First-principles data

N3 Ti1 V1 Zr1 (P3m1) by optB88-vdW => electronic density of states near the Fermi level (within about 0.4 eV) 0.569 states/eV per atom
Pb2 S3 Sn1 (P-3m1) by SevenNet-0 (machine-learned potential) => atomic volume 26 A^3/atom
Ge1 Pt2 Si1 (P2_1/m), under +2.25% shear between [010] and [001] by SevenNet-l3i5 (machine-learned potential) => E(ε) − E(0) 0.701 meV per atom, shearing stress 0.610 GPa
Pt3 W1 (I4/mmm) by EAM (force field) => atomic volume 16 A^3/atom
Ti3Pt2CuAl6 (Imm2) by TPSS => electronic density of states near the Fermi level (within about 0.4 eV) 0.531 states/eV per atom
Hf1 Mo1 N2 (P-6m2), fixed HfZrN2 cell by RPBE (remark: doubtful) => mean Fermi speed 3.245 10⁵ m/s
CoPt3GeSi3 (Pm), -1.5% uniaxial strain along [100] by PBE => electronic density of states near the Fermi level (within about 0.2 eV) 0.309 states/eV per atom, E(ε) − E(0) 1.977 meV per atom, applied uniaxial stress (σ > 0 for tension) -2.918 GPa
GST-124, sheet, biaxial in-plane strain ε = +1.5% by MS2 (remark: doubtful) => ionisation energy 4.7 eV
O8 Si3 Sn1 (C2) by rSCAN => calculated direct gap Eg,dir 4.066 eV
Sr3RuMn2O9 (P63/mmc) by PBE+U => largest local magnetic moment (spin contribution) 3.420 μB
Hf1 N4 Nb2 Ti1 (Pmm2), +1.5% biaxial (001) strain at constant perpendicular cell length by PBEsol => mean NN distance 2.180 angstrom, shortest center-to-vertex distance in the Nb coordination polyhedron 2.204 angstrom, d_max from Nb to its first coordination shell 2.271 angstrom
Mo1 S8 W1 Zr2 (Pm), +2% (001) biaxial strain by PBE+D3(BJ) => a 5.976 angstrom, cell parameter along the b axis 3.371 angstrom, c-axis lattice parameter 11.82 angstrom, ρ 5.095 g/cc, mean NN distance 2.456 angstrom, shortest center-to-vertex distance in the Zr coordination polyhedron 2.533 angstrom
HfTi3Si4 (Pmmm) by PBEsol => electronic density of states near the Fermi level (within about 0.2 eV) 0.524 states/eV per atom
Cd1 Mg1 Se2 (R3m) by LDA => formation energy per atom -0.9 eV atom⁻¹
chalcopyrite ZGP, uniaxially strained by +1.5% along [001] by PBEsol => directionally averaged hole effective mass (harmonic mean) 0.187 mₑ, E(ε) − E(0) 1.254 meV per atom, applied uniaxial stress (σ > 0 for tension) 1.410 GPa; vs observed: unstrained ZnGeP2 (I-42d): hole mass = 0.5 m_e (260 to 430 K, transport)
YCl (F-43m) by LDA => electronic density of states near the Fermi level (within about 0.2 eV) 1.363 states/eV per atom, mean Fermi speed 2.565 10⁵ m/s, total energy with respect to the R-3m structure 475.3 meV per atom